Simulation summary

Q: What does PET-OMat-S (machine-learned potential) give for ZrN [P63/mmc]?
A: The ΔHf is -1.77 eV atom⁻¹.
When ZrN (Fm-3m) is measured, the formation enthalpy is -365.5 kJ/mol (298 K).

Task: estimate the DFT-PBE result for La2AuZn [No. 123].
Answer: C13 41.85 GPa, C33 70.29 GPa, C44 24.06 GPa, Hill-averaged Poisson ratio 0.328, longitudinal sound velocity vl (polycrystalline) 3.146 km s⁻¹ and transverse elastic wave velocity in the polycrystal 1.592 km s⁻¹

Q: What does DFT-PBE give for cubic SrF2 [Fm-3m] (remark: doubtful: it includes the strain energy of another functional's geometry)?
A: The ΔHf is -3.93 eV atom⁻¹.
When it is measured, the formation enthalpy is -1217.1 kJ/mol, or -4.2048 eV/atom (cubic, 298 K).

Q: What does LAK give for the neutral Ge vacancy (site 4 of 5) in PbSi4Ge5 [No. 8] (30 atoms per supercell)?
A: The electronic density of states near the Fermi level (within about 0.4 eV) is 0.195 states/eV per atom.

Q: What does DFT (r2SCAN) give for a (110) slab of TiSnS4 (thickness: approx. 8 Å, indexing: ordered cell, substitution: Se for outermost S)?
A: The electron affinity is 5.48 eV.

Task: estimate the DFT (r2SCAN) result for a Cd-on-In substitution (site 1 of 3) in In3Ga2AlN6 [No. 8] (1/9 substitution).
Answer: total magnetic moment per cell 1 Bohr magnetons and largest on-site spin moment 0.185 Bohr magnetons

Q: What does PET-MAD-S 1.6 (machine-learned potential) give for VSiC2 [No. 156]?
A: The VRH shear modulus G is 106.8 GPa, the polycrystalline Young's modulus (Hill) is 274.2 GPa, the C11 is 377.3 GPa, the C12 is 111.5 GPa, the C13 is 134.0 GPa and the C33 is 394.7 GPa.

Task: estimate the DFT (r2SCAN) result for a P-on-S substitution in Mg2Zn2SSe3 [No. 156] (1/4 substitution) (remark: doubtful: the moment doesn't fit the electron count, so bands are partly filled on this k-mesh).
Answer: total magnetic moment per cell 0.779 Bohr magnetons and largest on-site spin moment 0.237 Bohr magnetons